DFT results

- hydrogenated amorphous silicon carbonitride (SiCN:H) with 21% H (modelled as Si46N32C26H28), reaction Si-H + HBr → Si-Br + H2 of one molecule with one Si-H bond, lowest found in a search over such bonds: PBE0-D3(BJ) on r2SCAN+rVV10 geometries (remark: barely checked against measurements; the glass is a bond-switching model; this glass's gap and easiest reactions may be those of defects; probably about 0.2 eV too low, to judge by coupled cluster on molecules; the molecule may have easier ways to react) transition-state energy (relative to the free gas and the empty glass) 0.09 eV
- vitreous Si4O5N2, reaction Si-N + HBr → Si-Br + H-N of one molecule with one Si-N bond, single representative site, d(Si–N) = 1.73 Å, attacked Si coordination: 3 O + 1 N, leaving N coordination: 3 Si, ∠Si–N–Si = 111° and 117° to the breaking bond: r2SCAN+rVV10 (remark: barely checked against measurements; a learned potential made the glass; probably about 0.2 eV too low, to judge by coupled cluster on molecules; the highest of 2 saddles; the attacked bond doesn't fully break) transition-state energy (relative to the free gas and the empty glass) 1.97 eV, activation barrier (from the molecule's lowest state beside the bond) 2.40 eV